- Sc3In2GaN6 (Pm), Cd_Sc (site 3 of 3), on 1 of 12 sublattice sites: r²SCAN (remark: doubtful: the moment doesn't fit the electron count, so bands are partly filled on this k-mesh) total magnetization of the cell 0.877 μB, largest atomic spin magnetic moment 0.143 μB
- MgTl2SiTe3Se (Cm): TASK directionally averaged hole effective mass (harmonic mean) 0.620 m_e
- HfZrCoSi2(100) surface (I-4m2), thickness t = 5.7 Å: GGA-PBEsol work function φ 4.12 eV
- AgZn4 (I4/m): r2SCAN+D3(BJ)-ATM average volume per atom 14.5 A^3/atom
- Ti3Sn (Cmcm), (110) surface, 10.0 Å film: r2SCAN+D3(BJ)+SOC work function φ 4.59 eV
- Cu2FeSnS4 (I-42m), Cd substituting for Cu, 1 in 8: PET-OMat-S (machine-learned potential) (remark: not the ground state) energy of substitution -0.04 eV
- delafossite CuGaO2 (R-3m), Mo_Cu, doped with 25% molybdenum: OFR2 total magnetization of the cell 4.968 μB, largest atomic spin magnetic moment 3.306 μB
- RbCrVCl6 (P312), (11-20) surface, 12.4 Å film: HSE12s (remark: doubtful: the result may owe much to the strain of another method's geometry) computed bandgap energy 0.89 eV